DFT-HSE06 run on Tm2O2S [P-3m1], electrons finished: Seebeck coefficient (1e+18 cm⁻³ doping, 900 K) = -668 μV/K, Seebeck coefficient (1e+19 cm⁻³ doping, 900 K) = -470 μV/K, Seebeck coefficient (1e+20 cm⁻³ doping, 900 K) = -276 μV/K, Seebeck coefficient (1e+21 cm⁻³ doping, 900 K) = -114 μV/K
r2SCAN+SOC run on BeSnAsP [I212121], n-type carriers (remark: The undoped crystal's own electrons and holes change the coefficient by 10 μV/K or more up to 10¹⁸ per cm³ at 900 K, and the second set's often at heavier doping and lower temperature too. Those values hang on the gap, and on giving electrons and holes the same relaxation time. r2SCAN usually makes a gap too narrow. HSE06 gives these bands a gap of 1.33 eV) finished: Seebeck coefficient (1e+18 cm⁻³ doping, 900 K) = -589 μV/K, Seebeck coefficient (1e+19 cm⁻³ doping, 900 K) = -430 μV/K, Seebeck coefficient (1e+20 cm⁻³ doping, 900 K) = -246 μV/K, Seebeck coefficient (1e+21 cm⁻³ doping, 900 K) = -126 μV/K